Computed values

When Ga7P2N2Sb3 (R3m) is calculated with PBEsol, the electronic density of states near the Fermi level (within about 0.4 eV) is 0.151 states/eV per atom.